First-principles data

optB88-vdW//rev-vdW-DF2 predicts that CH3CH2OH adsorbed on Ru(0001) precovered with 1.3 dmpd per nm² (1.59 nm² cell, dmpd: 2,4-dimethylpentadienyl) (remark: the same calculation in rev-vdW-DF2 missed its lab check on clean surfaces) has an adsorption energy (negative if bound) of -0.75 eV.
RPBE//rev-vdW-DF2 gives NbF5 on the Si-terminated (10-12) surface of NbSi2 precovered with 5.2 I/nm² (simulation cell of 1.53 nm² in the surface plane) (remark: the same calculation in rev-vdW-DF2 missed its lab check on clean surfaces) an adsorption energy (negative if bound) of 0.17 eV.
HSE06-D3//r2SCAN+rVV10 predicts that iPrOH adsorbed on fluorinated monoclinic HfO2(001), with 7.6 bridging F per nm² (intact molecule, surface coverage 0.95 nm^-2) (remark: not checked against measurements; one of several forms of this termination; the surface is metastable, as it has a lower form) has an adsorption energy (negative if bound) of -1.59 eV.
optB88-vdW//rev-vdW-DF2 gives H2 on the Al-terminated (110) surface of Al3Ta precovered with 2.9 I/nm² (simulation cell of 1.4 nm² in the surface plane) (remark: the same calculation in rev-vdW-DF2 missed its lab check on clean surfaces) an adsorption energy (negative if bound) of -0.08 eV and a change in adsorption energy from the clean surface (positive if weaker) of -0.01 eV.
rev-vdW-DF2//r2SCAN+rVV10 predicts that MgCp2 adsorbed on bare In0.5Ga0.5As(110) (intact molecule, surface coverage 0.69 nm^-2) (remark: the same calculation in r2SCAN+rVV10 missed its lab check; partly dissociated, with a bond stretched by over 18%; the alloy is an ordered stand-in) has an adsorption energy (negative if bound) of -0.81 eV.
RPBE//rev-vdW-DF2 predicts that SiHCl3 on (CH3)3CN-precovered (2.4 nm⁻²) Si-terminated tetragonal MoSi2(112) (simulation cell of 1.65 nm² in the surface plane) (remark: the same calculation in rev-vdW-DF2 missed its lab check on clean surfaces) has an adsorption energy (negative if bound) of 0.19 eV.
rev-vdW-DF2 gives MoO2Cl2 adsorbed on Mo(321) precovered with 5.4 Si per nm² (1.11 nm² cell) (remark: this method missed its lab check on clean surfaces; it may split as it lands) an adsorption energy (negative if bound) of -3.89 eV.
r2SCAN+rVV10//rev-vdW-DF2 gives adsorbed SiHCl3 on the mixed Ru/Si-terminated (110) surface of CsCl-type RuSi with a precoverage of 7.2 Cl atoms per nm² (simulation cell of 0.97 nm² in the surface plane) (remark: the same calculation in rev-vdW-DF2 missed its lab check on clean surfaces) an adsorption energy (negative if bound) of -0.41 eV.
r2SCAN+rVV10 predicts that SiMe3(NHSiMe3) adsorbed on a free monolayer of WSe2 (intact molecule, surface coverage 0.66 nm^-2) (remark: not checked against measurements) has an adsorption energy (negative if bound) of -0.53 eV.
rev-vdW-DF2 predicts that NH3 adsorbed on Ir(111) with a precoverage of 2.9 PF3 nm⁻² (simulation cell of 1.03 nm² in the surface plane) (remark: this method missed its lab check on clean surfaces) has an adsorption energy (negative if bound) of -1.33 eV and a change in adsorption energy from the clean surface (positive if weaker) of -0.03 eV.
rev-vdW-DF2//r2SCAN+rVV10 gives SiH2(NEt2)2 adsorbed on Si0.5Ge0.5(100), with OH on each dimer's Si and H on its Ge, on alternate sides of the row (intact molecule, surface coverage 0.41 nm^-2) (remark: not checked against measurements; one random arrangement of the alloy) an adsorption energy (negative if bound) of -0.79 eV.
r2SCAN+rVV10 gives ZnEt2 adsorbed on hydroxylated monoclinic ZrO2(-111), with 2.3 terminal OH, 2.3 bridging OH and 2.3 H2O per nm² (coverage 0.75 per nm², intact) (remark: not checked against measurements) an adsorption energy (negative if bound) of -1.09 eV.
rev-vdW-DF2 predicts that adsorbed H2 on CoAl(110) (mixed Al/Co termination, CH3 precoverage 7.7 nm⁻²) (simulation cell of 0.91 nm² in the surface plane) (remark: this method missed its lab check on clean surfaces; it may split as it lands) has an adsorption energy (negative if bound) of -0.07 eV.
vdW-DF2 predicts that PH3 adsorbed on the clean RuO2(110) surface (intact molecule, surface coverage 0.85 nm^-2) (remark: the same calculation in r2SCAN+rVV10 missed its lab check; at best metastable, as a reacted form is lower in r2SCAN+rVV10) has an adsorption energy (negative if bound) of -1.33 eV.
rev-vdW-DF2//r2SCAN+rVV10 predicts that Si(OEt)4 adsorbed on fluorinated bixbyite In2O3(111), with 3.4 bridging F per nm² (coverage 0.56 per nm², intact) (remark: not checked against measurements; a bond of the surface opens) has an adsorption energy (negative if bound) of -1.65 eV.
RPBE-D3//r2SCAN+rVV10 predicts that F2 at the mono-Cl-terminated Si(111) surface, one Cl per topmost Si (intact molecule, surface coverage 0.87 nm^-2) (remark: not checked against measurements; at best metastable, as a reacted form is lower in r2SCAN+rVV10) has an adsorption energy (negative if bound) of -0.05 eV.